DFT results

rev-vdW-DF2 on rescaled r2SCAN+rVV10 geometries gives cleavage fracture on (10-10) planes in C (P63/mmc, #194) (graphitic phase, cleaved through an atomic plane whose atoms are divided between the two surfaces) (remark: not checked against measurements; this cut was chosen for its relaxed work, and a flat one may break fewer bonds) a rigid work of separation (both faces together, unrelaxed) of 12.41 J/m² and a peak traction (in rigid separation, estimated at r2SCAN+rVV10's peak opening) of 106.5 GPa. r2SCAN+rVV10 on r2SCAN geometries gives cleavage fracture on (01-12) planes in SiC (P63mc, #186) (4H crystal, C/C termination, one atomic plane divided between the two sides) (remark: not checked against measurements; may depend on the slab's thickness; this cut was chosen for its relaxed work, and a flat one may break fewer bonds) a rigid work of separation (both faces together, unrelaxed) of 9.81 J/m². RPBE gives the C11b WSi2(110) / about 10 Å of melt-quenched TiN / C11b WSi2(110) junction (the lowest in energy of 3 small samples, listed from the bottom up, close-packed rows parallel) (remark: the same calculation in r2SCAN missed its lab check; a learned potential made the glass) a rigid work of separation (at the weakest rigid cut) of 2.75 J/m², a relaxed work of separation (at the weakest rigid cut) of 1.57 J/m², a rigid work of separation (between the lower WSi2 and the TiN) of 2.88 J/m² and a rigid work of separation (between the TiN and the upper WSi2) of 2.75 J/m². DFT-r2SCAN gives the L12 Al3Sc(111) / about 5 Å of melt-quenched TiN / L12 Al3Sc(111) junction (mean of 3 small samples, listed from the bottom up, close-packed rows parallel, the two leads aligned) (remark: this method missed its lab check; a learned potential made the glass; the film has reacted with the leads) a rigid work of separation (at the weakest rigid cut) of 2.44 J/m² and a relaxed work of separation (at the weakest rigid cut) of 2.20 J/m². DFT-r2SCAN gives the bcc Mo(110)/melt-quenched Mo2O5/bcc Mo(110) junction with a Mo2O5 thickness of about 7 Å (arithmetic mean of 3 small samples, bottom-up order, close-packed directions of the two crystals parallel) (remark: this method missed its lab check; a learned potential made the glass; the film has reacted with the leads) a rigid work of separation (at the weakest rigid cut) of 2.79 J/m² and a relaxed work of separation (at the weakest rigid cut) of 1.17 J/m². DFT-r2SCAN predicts that an Ru(0001)/a-TaN/Ru(0001) sandwich with a roughly 15 Å melt-quenched TaN layer between hcp Ru electrodes (arithmetic mean of 3 small samples, bottom-up order, close-packed directions of the two crystals parallel) (remark: this method missed its lab check; a learned potential made the glass) has a rigid work of separation (at the weakest rigid cut) of 4.40 J/m² and a relaxed work of separation (at the weakest rigid cut) of 2.16 J/m². DFT-PBEsol predicts that the fcc Cu(111) / about 10 Å of melt-quenched Ta / fcc Cu(111) junction (minimum energy among 3 small samples, stack listed from the bottom, parallel close-packed rows, electrodes aligned with each other) (remark: the same calculation in r2SCAN missed its lab check; a learned potential made the glass; the film is partly ordered) has a rigid work of separation (at the weakest rigid cut) of 3.07 J/m², a relaxed work of separation (at the weakest rigid cut) of 2.84 J/m², a rigid work of separation (between the lower Cu and the Ta) of 3.88 J/m² and a rigid work of separation (between the Ta and the upper Cu) of 4.03 J/m². DFT-r2SCAN gives the fcc Cu(111) / ~10 Å melt-quenched Ti3SiN4 / fcc Cu(111) junction (mean of 3 small samples, listed from the bottom up, close-packed rows parallel, the two leads aligned) (remark: this method missed its lab check; a learned potential made the glass) a rigid work of separation (at the weakest rigid cut) of 2.09 J/m² and a relaxed work of separation (at the weakest rigid cut) of 1.61 J/m². DFT-r2SCAN gives the fcc Ir(111) / ~10 Å melt-quenched Ta2N / fcc Ir(111) junction (lowest-energy of 3 small supercells, listed bottom upward, close-packed rows parallel, leads in a twin relation) (remark: this method missed its lab check; a learned potential made the glass) a rigid work of separation (at the weakest rigid cut) of 3.79 J/m², a relaxed work of separation (at the weakest rigid cut) of 3.57 J/m², a rigid work of separation (between the lower Ir and the Ta2N) of 6.61 J/m² and a rigid work of separation (between the Ta2N and the upper Ir) of 6.30 J/m². DFT-r2SCAN predicts that cleavage fracture on (10-10) planes in Zn (P63/mmc, #194) (cleaved between atomic layers spaced 1.51 Å apart) (remark: not checked against measurements) has a rigid work of separation (both faces together, unrelaxed) of 2.03 J/m², a peak traction (in rigid separation) of 15.8 GPa, an opening at the peak traction of 0.53 Å and a rigid work of separation per broken bond of 0.27 eV. DFT-r2SCAN predicts that the bcc Mo(110)/melt-quenched TiN/bcc Mo(110) junction with a TiN thickness of about 10 Å (arithmetic mean of 3 small samples, bottom-up order, close-packed directions of the two crystals parallel) (remark: this method missed its lab check; a learned potential made the glass; the film has reacted with the leads) has a rigid work of separation (at the weakest rigid cut) of 4.69 J/m² and a relaxed work of separation (at the weakest rigid cut) of 3.16 J/m². DFT-PBEsol predicts that an Ru(0001)/a-RuO2/Ru(0001) sandwich with a roughly 7 Å melt-quenched RuO2 layer between hcp Ru electrodes (lowest-energy structure of 3 small-cell samples, stack written from bottom to top, close-packed directions parallel) (remark: the same calculation in r2SCAN missed its lab check; a learned potential made the glass; the film has reacted with the leads) has a rigid work of separation (at the weakest rigid cut) of 2.61 J/m², a relaxed work of separation (at the weakest rigid cut) of 1.86 J/m², a rigid work of separation (between the lower Ru and the RuO2) of 5.38 J/m² and a rigid work of separation (between the RuO2 and the upper Ru) of 5.45 J/m². DFT-r2SCAN predicts that the bcc Mo(110)/melt-quenched Ta2N/bcc Mo(110) junction with a Ta2N thickness of about 10 Å (lowest-energy structure of 3 small-cell samples, stack written from bottom to top, close-packed directions parallel) (remark: this method missed its lab check; a learned potential made the glass; the film has reacted with the leads; it has moments that may be an artifact) has a rigid work of separation (at the weakest rigid cut) of 5.14 J/m², a relaxed work of separation (at the weakest rigid cut) of 3.88 J/m², a rigid work of separation (between the lower Mo and the Ta2N) of 5.59 J/m² and a rigid work of separation (between the Ta2N and the upper Mo) of 6.13 J/m². DFT-r2SCAN gives the bcc Mo(110)/melt-quenched Ta2ON/bcc Mo(110) junction with a Ta2ON thickness of about 10 Å (lowest-energy structure of 3 small-cell samples, stack written from bottom to top, close-packed directions parallel) (remark: this method missed its lab check; a learned potential made the glass; the film is partly ordered) a rigid work of separation (at the weakest rigid cut) of 4.25 J/m², a relaxed work of separation (at the weakest rigid cut) of 1.82 J/m², a rigid work of separation (between the lower Mo and the Ta2ON) of 5.88 J/m² and a rigid work of separation (between the Ta2ON and the upper Mo) of 5.51 J/m². DFT-PBEsol gives the C11b MoSi2(110) / about 10 Å of melt-quenched TiN / C11b MoSi2(110) junction (lowest-energy structure of 3 small-cell samples, stack written from bottom to top, close-packed directions parallel) (remark: the same calculation in r2SCAN missed its lab check; a learned potential made the glass) a rigid work of separation (at the weakest rigid cut) of 2.95 J/m², a relaxed work of separation (at the weakest rigid cut) of 1.75 J/m², a rigid work of separation (between the lower MoSi2 and the TiN) of 3.76 J/m² and a rigid work of separation (between the TiN and the upper MoSi2) of 2.95 J/m². DFT-r2SCAN predicts that the CsCl-type NiAl(110) / about 10 Å of melt-quenched TaN / CsCl-type NiAl(110) junction (arithmetic mean of 3 small samples, bottom-up order, close-packed directions of the two crystals parallel) (remark: this method missed its lab check; a learned potential made the glass) has a rigid work of separation (at the weakest rigid cut) of 3.22 J/m² and a relaxed work of separation (at the weakest rigid cut) of 2.04 J/m². RPBE predicts that the fcc Rh(111) / ~15 Å melt-quenched TaN / fcc Rh(111) junction (minimum energy among 3 small samples, stack listed from the bottom, parallel close-packed rows, electrodes aligned with each other) (remark: the same calculation in r2SCAN missed its lab check; a learned potential made the glass) has a rigid work of separation (at the weakest rigid cut) of 2.77 J/m², a relaxed work of separation (at the weakest rigid cut) of 2.59 J/m², a rigid work of separation (between the lower Rh and the TaN) of 5.00 J/m² and a rigid work of separation (between the TaN and the upper Rh) of 5.30 J/m². DFT-r2SCAN gives cleavage fracture on (10-11) planes in Si3N4 (P63/m, #176) (β-Si3N4-type structure, cut between atomic planes 0.26 Å apart, with N outermost on both sides) (remark: not checked against measurements) a rigid work of separation (both faces together, unrelaxed) of 7.86 J/m², a peak traction (in rigid separation) of 62.7 GPa, an opening at the peak traction of 0.45 Å and a rigid work of separation per broken bond of 4.48 eV. DFT-PBEsol predicts that the bcc W(110)/melt-quenched TiN/bcc W(110) junction with a TiN thickness of about 10 Å (lowest-energy structure of 3 small-cell samples, stack written from bottom to top, close-packed directions parallel) (remark: the same calculation in r2SCAN missed its lab check; a learned potential made the glass; the film is partly ordered) has a rigid work of separation (at the weakest rigid cut) of 5.21 J/m², a relaxed work of separation (at the weakest rigid cut) of 3.35 J/m², a rigid work of separation (between the lower W and the TiN) of 7.74 J/m² and a rigid work of separation (between the TiN and the upper W) of 5.84 J/m². DFT-r2SCAN gives the bcc W(110) / about 10 Å of melt-quenched W2C / bcc W(110) junction (mean of 3 small samples, listed from the bottom up, close-packed rows parallel) (remark: this method missed its lab check; a learned potential made the glass; the film has reacted with the leads) a rigid work of separation (at the weakest rigid cut) of 5.68 J/m² and a relaxed work of separation (at the weakest rigid cut) of 4.43 J/m². PBEsol on rescaled r2SCAN geometries predicts that cleavage fracture on (311) planes in TiC (Fm-3m, #225) (complementary C- and Ti-terminated surfaces, initial interplanar distance 0.65 Å at the cleavage plane) (remark: not checked against measurements; may be of another magnetic state) has a rigid work of separation (both faces together, unrelaxed) of 8.98 J/m² and a peak traction (in rigid separation, estimated at r2SCAN's peak opening) of 52.6 GPa. RPBE on rescaled r2SCAN geometries predicts that cleavage fracture on (001) planes in NbAl3 (I4/mmm, #139) (D022 structure, cut between atomic planes 2.14 Å apart, with Al outermost on one side and Nb and Al on the other) (remark: not checked against measurements) has a rigid work of separation (both faces together, unrelaxed) of 4.01 J/m² and a peak traction (in rigid separation, estimated at r2SCAN's peak opening) of 26.3 GPa. RPBE gives the bcc W(110)/melt-quenched W2B/bcc W(110) junction with a W2B thickness of about 10 Å (lowest-energy structure of 3 small-cell samples, stack written from bottom to top, close-packed directions parallel) (remark: the same calculation in r2SCAN missed its lab check; a learned potential made the glass; the film has reacted with the leads) a rigid work of separation (at the weakest rigid cut) of 5.56 J/m², a relaxed work of separation (at the weakest rigid cut) of 4.80 J/m², a rigid work of separation (between the lower W and the W2B) of 5.57 J/m² and a rigid work of separation (between the W2B and the upper W) of 6.05 J/m². r2SCAN+rVV10 on r2SCAN geometries predicts that cleavage fracture on (211) planes in CaF2 (Fm-3m, #225) (fluorite phase, cleavage across a 1.11 Å interlayer gap, exposing calcium and fluorine on each face) (remark: not checked against measurements) has a rigid work of separation (both faces together, unrelaxed) of 3.06 J/m² and a peak traction (in rigid separation, estimated at r2SCAN's peak opening) of 15.5 GPa. DFT-r2SCAN gives the CsCl-type RuAl(110) / about 5 Å of melt-quenched TaN / CsCl-type RuAl(110) junction (arithmetic mean of 3 small samples, bottom-up order, close-packed directions of the two crystals parallel) (remark: this method missed its lab check; a learned potential made the glass; the film has reacted with the leads; it has moments that may be an artifact) a rigid work of separation (at the weakest rigid cut) of 4.23 J/m² and a relaxed work of separation (at the weakest rigid cut) of 2.91 J/m². DFT-PBEsol gives the C11b MoSi2(110) / about 5 Å of melt-quenched TaN / C11b MoSi2(110) junction (lowest-energy structure of 3 small-cell samples, stack written from bottom to top, close-packed directions parallel) (remark: the same calculation in r2SCAN missed its lab check; a learned potential made the glass) a rigid work of separation (at the weakest rigid cut) of 3.99 J/m², a relaxed work of separation (at the weakest rigid cut) of 2.61 J/m², a rigid work of separation (between the lower MoSi2 and the TaN) of 4.57 J/m² and a rigid work of separation (between the TaN and the upper MoSi2) of 3.99 J/m². DFT-r2SCAN predicts that the fcc Cu(111) / ~10 Å melt-quenched TiN / fcc Cu(111) junction (minimum energy among 3 small samples, stack listed from the bottom, parallel close-packed rows, electrodes aligned with each other) (remark: this method missed its lab check; a learned potential made the glass) has a rigid work of separation (at the weakest rigid cut) of 2.14 J/m², a relaxed work of separation (at the weakest rigid cut) of 1.60 J/m², a rigid work of separation (between the lower Cu and the TiN) of 2.14 J/m² and a rigid work of separation (between the TiN and the upper Cu) of 2.29 J/m². r2SCAN+rVV10 on r2SCAN geometries gives cleavage on the (100) plane of TaN (Fm-3m) (cut between atomic planes 2.20 Å apart, with Ta and N outermost on both sides) (remark: not checked against measurements; in r2SCAN the structure is unstable, or nearly so, even before it's strained; r2SCAN probably overstates the clean faces' magnetism) a rigid work of separation (both faces together, unrelaxed) of 4.45 J/m² and a peak traction (in rigid separation, estimated at r2SCAN's peak opening) of 38.9 GPa. DFT-r2SCAN predicts that the fcc Rh(111) / ~10 Å melt-quenched TiN / fcc Rh(111) junction (lowest-energy of 3 small supercells, listed bottom upward, close-packed rows parallel, leads in a twin relation) (remark: this method missed its lab check; a learned potential made the glass; the film is partly ordered; it has moments that may be an artifact) has a rigid work of separation (at the weakest rigid cut) of 3.60 J/m², a relaxed work of separation (at the weakest rigid cut) of 3.10 J/m², a rigid work of separation (between the lower Rh and the TiN) of 5.19 J/m² and a rigid work of separation (between the TiN and the upper Rh) of 4.09 J/m². RPBE predicts that the fcc Ir(111) / ~15 Å melt-quenched TiN / fcc Ir(111) junction (minimum energy among 3 small samples, stack listed from the bottom, parallel close-packed rows, electrodes aligned with each other) (remark: the same calculation in r2SCAN missed its lab check; a learned potential made the glass) has a rigid work of separation (at the weakest rigid cut) of 3.18 J/m², a relaxed work of separation (at the weakest rigid cut) of 2.60 J/m², a rigid work of separation (between the lower Ir and the TiN) of 4.64 J/m² and a rigid work of separation (between the TiN and the upper Ir) of 3.73 J/m². DFT-r2SCAN predicts that the fcc Rh(111) / ~10 Å melt-quenched W2C / fcc Rh(111) junction (minimum energy among 3 small samples, stack listed from the bottom, parallel close-packed rows, electrodes aligned with each other) (remark: this method missed its lab check; a learned potential made the glass; it has moments that may be an artifact) has a rigid work of separation (at the weakest rigid cut) of 3.69 J/m², a relaxed work of separation (at the weakest rigid cut) of 3.13 J/m², a rigid work of separation (between the lower Rh and the W2C) of 5.50 J/m² and a rigid work of separation (between the W2C and the upper Rh) of 5.30 J/m². DFT-PBEsol gives the fcc Cu(111) / about 20 Å of melt-quenched TaN / fcc Cu(111) junction (the lowest in energy of 3 small samples, listed from the bottom up, close-packed rows parallel, the two leads aligned) (remark: the same calculation in r2SCAN missed its lab check; a learned potential made the glass) a rigid work of separation (at the weakest rigid cut) of 2.84 J/m², a relaxed work of separation (at the weakest rigid cut) of 1.96 J/m², a rigid work of separation (between the lower Cu and the TaN) of 2.84 J/m² and a rigid work of separation (between the TaN and the upper Cu) of 3.45 J/m².